{"formula": "TiIrCuAl", "sg": "No. 216", "case": "neutral titanium on the aluminum site, 32-atom supercell, referenced to the pure elements", "xc": "DFT-PBEsol", "defect formation energy [eV]": 0.47}
{"formula": "TaMo3Se4Te4", "sg": "No. 1", "case": "neutral interstitial tellurium, 24-atom supercell, referenced to the pure elements", "xc": "PET-OMat-S (machine-learned potential)", "remark": "doubtful: it includes the strain energy of another functional's geometry", "defect formation energy [eV]": 2.88}
{"formula": "YNi2GeP", "sg": "I4mm", "case": "neutral Y-on-Ni antisite, 25-atom cell, from the pure elements", "xc": "DFT-PBEsol", "defect formation energy [eV]": 2.70}
{"formula": "KIBr2", "sg": "No. 166", "case": "neutral iodine on the bromine site, 28-atom supercell, referenced to the pure elements", "xc": "BLYP", "remark": "doubtful: it includes the strain energy of another functional's geometry", "defect formation energy [eV]": 0.46}
{"formula": "CaGa4", "sg": "No. 2", "case": "neutral missing gallium atom (site 1 of 2), supercell size: 25 atoms, chemical potential limit: Ga-rich", "xc": "MS-PBEl", "remark": "doubtful: it includes the strain energy of another functional's geometry", "defect formation energy [eV]": 0.63}
{"formula": "Y2Nb2C3", "sg": "No. 2", "case": "neutral nitrogen in an interstitial position, 35-atom supercell, referenced to the pure elements", "xc": "r2SCAN+D3(BJ)", "defect formation energy [eV]": -2.84}
{"formula": "NbW4S8Se2", "sg": "No. 8", "case": "neutral missing tungsten atom (next to 4 S and 2 Se), 30-atom supercell, referenced to the pure elements", "xc": "PET-OMAD-S (machine-learned potential)", "remark": "doubtful: it includes the strain energy of another functional's geometry", "defect formation energy [eV]": 5.66}
{"formula": "YScGa2N4", "sg": "No. 10", "case": "neutral missing yttrium atom, 32-atom supercell, referenced to the pure elements", "xc": "DFT (LDA)", "remark": "doubtful: it includes the strain energy of another functional's geometry", "defect formation energy [eV]": 8.55}
{"formula": "Y2Sc4InN7", "sg": "R-3m", "case": "neutral Y vacancy, 42-atom cell, from the pure elements", "xc": "DFT-r2SCAN", "defect formation energy [eV]": 8.74}
{"formula": "Hf3Zr3Ti2N8", "sg": "No. 8", "case": "neutral missing nitrogen atom (next to 2 Hf, 2 Ti and 2 Zr), 48-atom supercell, referenced to the pure elements", "xc": "DFT-PBEsol", "defect formation energy [eV]": 3.26}
{"formula": "CaLaCuSSe2", "sg": "Cmcm", "case": "neutral La vacancy, 36-atom cell, from the pure elements", "xc": "BEEF-vdW", "remark": "doubtful: it includes the strain energy of another functional's geometry", "defect formation energy [eV]": 6.93}
{"formula": "Al4TiGeO10", "sg": "Amm2", "case": "neutral Ti-on-Al antisite (site 2 of 2), 48-atom cell, from the pure elements", "xc": "SCAN+rVV10", "remark": "doubtful: it includes the strain energy of another functional's geometry", "defect formation energy [eV]": 0.89}
{"formula": "Cs2SrMnBr6", "sg": "No. 164", "case": "neutral missing cesium atom, 30-atom supercell, referenced to the pure elements", "xc": "DFT-HSE06", "remark": "doubtful: it includes the strain energy of another functional's geometry", "defect formation energy [eV]": 4.87}
{"formula": "Cd2Hg2SSe3", "sg": "No. 6", "case": "neutral missing mercury atom (next to 4 Se), 32-atom supercell, referenced to the pure elements", "xc": "DFT-r2SCAN", "defect formation energy [eV]": 2.43}
{"formula": "ZrNiSi", "sg": "No. 62", "case": "neutral phosphorus in an interstitial position, 24-atom supercell, referenced to the pure elements", "xc": "DFT-PBEsol", "defect formation energy [eV]": 1.23}
{"formula": "TaNb3Co8", "sg": "P3m1", "case": "neutral Co vacancy (site 2 of 4), 36-atom cell, from the pure elements", "xc": "MS-PBEl", "remark": "doubtful: it includes the strain energy of another functional's geometry", "defect formation energy [eV]": 1.81}
{"formula": "Ba2HgPSb", "sg": "No. 2", "case": "neutral missing mercury atom, 30-atom supercell, referenced to the pure elements", "xc": "WC", "remark": "doubtful: it includes the strain energy of another functional's geometry", "defect formation energy [eV]": 1.58}
{"formula": "Ti3CoS6", "sg": "No. 148", "case": "neutral cobalt on the sulfur site, 30-atom supercell, referenced to the pure elements", "xc": "MACE-MPA-0 (machine-learned potential)", "defect formation energy [eV]": 3.38}
{"formula": "Hf2Nb2VC5", "sg": "No. 166", "case": "neutral missing hafnium atom, 40-atom supercell, referenced to the pure elements", "xc": "r2SCAN+SOC", "remark": "doubtful: it includes the strain energy of another functional's geometry", "defect formation energy [eV]": 7.76}
{"formula": "La8As3P3N", "sg": "No. 166", "case": "neutral missing phosphorus atom, 30-atom supercell, referenced to the pure elements", "xc": "DFT-PBEsol", "defect formation energy [eV]": 3.32}
{"formula": "NaCaLuH6", "sg": "No. 174", "case": "neutral sodium on the lutetium site, 54-atom supercell, referenced to the pure elements", "xc": "DFT-PBEsol", "defect formation energy [eV]": 6.60}
{"formula": "Zn3GeSb4", "sg": "No. 121", "case": "neutral missing zinc atom (site 1 of 2), 32-atom supercell, referenced to the pure elements", "xc": "r2SCAN+SOC", "remark": "doubtful: it includes the strain energy of another functional's geometry", "defect formation energy [eV]": 1.61}
{"formula": "Ni3InSn2", "sg": "P6/mmm", "case": "neutral In vacancy, 36-atom cell, from the pure elements", "xc": "optB88-vdW", "remark": "doubtful: it includes the strain energy of another functional's geometry", "defect formation energy [eV]": 2.07}
{"formula": "Ba5Sr2Au2", "sg": "P-3m1", "case": "neutral Sr interstitial, 36-atom cell, from the pure elements", "xc": "SCAN+rVV10", "remark": "doubtful: it includes the strain energy of another functional's geometry", "defect formation energy [eV]": 1.30}